First-principles data

## fcc Rh bicrystal with an asymmetric 52.2° Σ75 boundary (3 -4 0)∥(2 -11 10) and interstitial C at the boundary, site ranked 1 of 141 from the most stable by a learned potential, 0.92 solute atoms per nm²
PBEsol + Landauer transport results
remark: the same calculation in r2SCAN missed its lab check on pure metals' clean boundaries
increase in resistance-area product over the clean boundary: 0.001 fΩ m²
specific resistance: 0.424 fΩ m²
⟨R⟩ for electrons impinging from the (3 -4 0) grain: 49.8 %
⟨R⟩ for electrons impinging from the (2 -11 10) grain: 49.2 %
ballistic Landauer conductance per unit area: 1.168 ×10¹⁵ S/m²

## amorphous Ga-Zn oxide (Ga:Zn = 2:1), O atom (bonded to 2 Ga and 1 Zn; 2.78 Å from the defect) at an O vacancy (charge 0; the missing O was bonded to 2 Ga and 1 Zn; nearest metals Ga at 1.5 Å, Ga at 1.7 Å, Zn at 2.2 Å, Ga at 3.2 Å and Ga at 3.3 Å)
HSE06 on r2SCAN geometries results
remark: such values missed their lab check; a learned potential made the glass
electric quadrupole coupling constant C_Q of the O-17 nucleus: 4.00 MHz

## gaseous MoCl2(NMe2)⁺, cation of: dichloro(dimethylamido)molybdenum
ωB97M-V//ωB97X-D3(BJ) results
2S+1 (ground state): 3

## wurtzite aluminium nitride [P63mc], nitrogen-on-aluminum antisite defect, charge 0, Cs symmetry
r2SCAN results
interatomic distance d_N–N from the defect N, averaged over 3 adjacent N atoms: 1.566 Å
total spin moment m_spin: 0 Bohr magnetons

## [Hf(HPO4)(H2PO4)(OH)(H2O)3] dissolved in water, pentagonal bipyramidal, singlet, ligand bound by 3 phosphoryl O, protonated at phosphoryl O ×3; ligand, in any protonation state: phosphate
B3LYP-D4/C-PCM with no outer waters results
highest harmonic vibrational frequency: 3907 cm-1

## pristine NiAl (110) facet, O atom (bonded to C and Ti, and to Al of the surface; one of 3 alike) of intact adsorbed Ti(OMe)4, coverage 1.08 per nm²
r2SCAN on r2SCAN+rVV10 geometries results
Bader charge on O in the ground state: -1.35 e
Bader charge on O in the core-hole state, including the charge of the hole: -0.82 e
adsorbate's uptake of Bader electrons in response to core ionisation (overstates the charge transfer): 0.51
spread of the O 1s initial-state shifts across like atoms (highest minus lowest): 0.47 eV

## an extra Rh atom in amorphous HfSiO4, charge 0, mean over cells' lowest sites
r2SCAN results
remark: not checked against measurements; a learned potential made the glass
dissolution energy relative to bulk Rh: 2.53 eV
solution energy relative to a free Rh atom: -2.88 eV

## V_O in a-In-Zn-O (In:Zn = 1:3)
HSE06 results
remark: a learned potential made the glass; not checked against measurements; the RPA puts such levels lower in energy; some of its traps are shallow in r2SCAN, and may ionise in a larger cell
sample-to-sample standard deviation of the ε(+2/0) charge transition level, each charge state at its most stable site: 0.18 eV

## perovskite phase of SrTiO3, (111) film at +0.5% biaxial strain, space group Cc, pseudocubic axes a ≤ b ≤ c
LDA results
remark: the same calculation in PBEsol on the r2SCAN+rVV10 structure missed its lab check
aa component of the electronic dielectric tensor: 6.36
optical dielectric constant along the b axis: 6.33
high-frequency dielectric constant along c: 6.33

## an adlayer of MoCp on Si-terminated Mo3Si(110), 2.03 nm² cell
RPBE//rev-vdW-DF2 results
remark: not checked against measurements; a forced packing, past saturation
adlayer formation energy per adsorbate at 4.4/nm², with bulk Mo, gaseous CH4 and gaseous H2 as reference states: 7.08 eV
adlayer formation energy per adsorbate at 5.9/nm², with bulk Mo, gaseous CH4 and gaseous H2 as reference states: 7.76 eV

## L12 Pt3Ag [Pm-3m], (001) top surface, current along [100], single crystal with fully diffuse surfaces
r2SCAN + a Boltzmann size-effect model results
remark: not checked against measurements; its bulk resistivity comes from a calculation that missed its lab check
resistivity of a 5 nm wide square wire at 295 K: 26.3 μΩ-cm
resistivity of a 10 nm wide square wire at 295 K: 18.0 μΩ-cm
resistivity of a 20 nm wide square wire at 295 K: 13.5 μΩ-cm

## polar orthorhombic (Pca21) HfO2 with uncompensated vacancies on 1.56% of the O sites, stress-free, Hf32O63 cell
r2SCAN results
remark: not checked against measurements
lattice constant a: 5.244 Å
unit-cell parameter b: 5.029 Å
lattice constant c: 5.051 Å